{"formula": "LiScGe2O6", "sg": "No. 14", "xc": "DFT (r2SCAN)", "electronic permittivity": 3.35, "ionic permittivity": 6.89, "refractive index": 1.83, "birefringence": 0.009, "reflectance below the gap": 0.086, "electronic polarisability [Å³ per formula unit]": 12.3}
{"formula": "ordered Ba1.5Sr0.5SnO3", "sg": "No. 164", "case": "electrons as charge carriers", "xc": "HSE06 with spin–orbit coupling", "Seebeck coefficient at 300 K (doping 1e+18 per cm³) [μV/K]": -498, "Seebeck coefficient at 300 K (doping 1e+19 per cm³) [μV/K]": -303, "Seebeck coefficient at 300 K (doping 1e+20 per cm³) [μV/K]": -128, "Seebeck coefficient at 300 K (doping 1e+21 per cm³) [μV/K]": -55}
{"formula": "ordered Mg0.5Hg0.25Cd0.25Se", "sg": "No. 121", "xc": "r2SCAN and r2SCAN+rVV10", "remark": "signs depend on the cell's orientation", "Pockels coefficient (r41) [pm/V]": 5.53, "Pockels coefficient (r63) [pm/V]": 4.38}
{"formula": "FeSnSbO6", "sg": "No. 102", "case": "600 K", "xc": "r2SCAN+U", "median free path (heat carriers) [nm]": 34, "median speed (heat carriers) [km/s]": 3.7, "median lifetime (heat carriers) [ps]": 7.6}
{"formula": "DySI", "sg": "Pmmn", "case": "electrons", "xc": "r2SCAN with spin–orbit coupling", "Seebeck coefficient at 600 K (doping 1e+18 per cm³) [μV/K]": -751, "Seebeck coefficient at 600 K (doping 1e+19 per cm³) [μV/K]": -553, "Seebeck coefficient at 600 K (doping 1e+20 per cm³) [μV/K]": -358, "Seebeck coefficient at 600 K (doping 1e+21 per cm³) [μV/K]": -175}
{"formula": "MgAs2O6", "sg": "No. 162", "xc": "DFT (r2SCAN)", "electronic permittivity": 3.45, "ionic permittivity": 6.44, "refractive index": 1.86, "birefringence": 0.205, "reflectance below the gap": 0.090, "electronic polarisability [Å³ per formula unit]": 9.62}
{"formula": "ZnAl2Se3S", "sg": "No. 1", "xc": "DFT (r2SCAN)", "powder d [pm/V]": 10.4, "largest d with pump and harmonic polarised alike [pm/V]": 15.1, "Miller ratio [pm/V]": 0.122}
{"formula": "Tl2PbCu(NO2)6", "sg": "No. 69", "xc": "DFT (r2SCAN)", "remark": "without LO-TO splitting", "highest zone-center phonon frequency [cm-1]": 1383}
{"formula": "CuMoO4-III", "xc": "DFT (r2SCAN)", "remark": "without LO-TO splitting", "highest zone-center phonon frequency [cm-1]": 874}
{"formula": "Ca3Mg2Cu2Sb4", "sg": "No. 164", "case": "300 K", "xc": "r2SCAN+rVV10", "lattice thermal conductivity [W/(m K)]": 3.1, "isotopically pure lattice thermal conductivity [W/(m K)]": 3.1, "lattice thermal conductivity in 100 nm grains [W/(m K)]": 2.2, "lattice thermal diffusivity [mm²/s]": 2.0, "isochoric heat capacity [MJ/(m³ K)]": 1.57, "heat capacity weighted anharmonic linewidth percent of frequency": 1.6}
{"formula": "γ-Bi2Sn2O7", "case": "electrons as charge carriers", "xc": "HSE06 with spin–orbit coupling", "highest power factor over relaxation time (with a coefficient of at least 100 microvolt per K, 300 K) [×10¹⁰ W/(m K² s)]": 2.8, "highest power factor over relaxation time (with a coefficient of at least 100 microvolt per K, 600 K) [×10¹⁰ W/(m K² s)]": 12}
{"formula": "Sm3MnAlS7", "sg": "No. 173", "xc": "r2SCAN and HSE06", "highest polar longitudinal frequency [cm-1]": 496}